First-principles data

LAK on r2SCAN geometries run on a-InGaZnO4 (cooling rate 270 K/ps), Zn atom (neighbours O at 1.90, 2.01 and 2.06 Å; nearest metal Ga at 2.78 Å; 1.9 Å from the defect) at an O vacancy (charge +1; the missing O was bonded to 1 In and 3 Zn; nearest metals In at 1.6 Å, Zn at 1.9 Å, Zn at 2.3 Å, Zn at 2.4 Å and Ga at 3.6 Å) (remark: a learned potential made the glass; this form is never the stable one in HSE06) finished: spin-up minus spin-down s-electron count in the atomic PAW sphere = 0.031 electrons, p spin population ρp inside the atom's PAW sphere = 0.034 electrons, on-site d spin population (PAW sphere) = 0.007 electrons